## α-cristobalite SiO2(101) with 4.9 NH2 per nm², N atom (in C9H24HfN3; bonded to 2 C and Hf; one of 2 alike) of the adsorbed product of the step N-H* + Hf(NEtMe)4 → N-Hf(NEtMe)3* + HNEtMe, coverage 0.61 per nm²
PBEsol ΔSCF on r2SCAN+rVV10 geometries results
remark: not checked against measurements; one of several forms of this termination; the surface is metastable, as it has a lower form; the product may have lower forms
binding-energy offset of the N 1s photoemission line from that of N bonded to one Hf and 2 C in Hf(NMeEt)4 gas: -1.07 eV